Task: estimate the r²SCAN result for Ni2V4Y3 in Fddd.
Answer: formation energy 0.05 eV/atom

Task: estimate the r2SCAN+rVV10 result for Mn3ZnTe4 in P-3m1.
Answer: formation energy -0.51 eV/atom

Q: What does r²SCAN give for TaCuO3 in P-1?
A: The formation energy is -2.23 eV/atom.

Q: What does r2SCAN+rVV10 give for Au2CoTe5 in P2/m?
A: The formation energy is -0.04 eV/atom.